the gas-phase ion-pair formation e⁻ + AlCl3(PH3) → AlCl3⁻ + PH3⁺ + e⁻
functional: B2GP-PLYP-D3(BJ)//ωB97X-D3(BJ)
remark: not checked against measurements
thermodynamic threshold energy at 0 K: 9.21 eV